First-principles data

At the AM05 level, Mo2Co (space group Fm-3m) shows a V/N of 15.1 A^3/atom. According to DFT (PBE), cubic AlSb (uniaxially strained by -1.6% along [110]) has a computed lowest direct bandgap of 1.265 eV. When unstrained AlSb (F-43m) is measured, the smallest direct gap is 2.2 eV (Gamma-point gap). According to MACE-MPA-0 (machine-learned potential), LaScTa2O8 (space group Cm) (remark: without LO-TO splitting) has an ω_max(Γ) of 876 cm⁻¹. At the r2SCAN meta-GGA level, Sn3GeSi3 (space group Cm) shows an a of 13.83 angstrom, a lattice constant b of 4.202 angstrom, a lattice parameter c of 12.72 angstrom, a density of 4.633 g/cm3, a mean distance to the closest neighbouring atom of 2.479 angstrom and a lattice parameter β (conventional cell) of 95.76 °. At the LAK level, Pb4SnSe5 (space group I4/mmm) (-1% equibiaxial strain in (001)) shows a V/N of 30.4 A^3/atom. At the GW (G0W0@PBE) level, Zr3Se2S4 (space group P-1) (+1% equibiaxial strain in (001)) shows a computed lowest direct bandgap of 1.991 eV. At the WC level, a freestanding sheet of MoS2 (+2.4% equibiaxial in-plane strain) shows a strain energy of 16.17 meV atom⁻¹ and a mean in-plane 2D stress (positive = tensile) of 3.780 N/m. At the DFT (PBE) level, FeNiCdZn (space group Pmm2) (+2.4% equibiaxial strain in (001)) shows a V/N of 14.7 A^3/atom.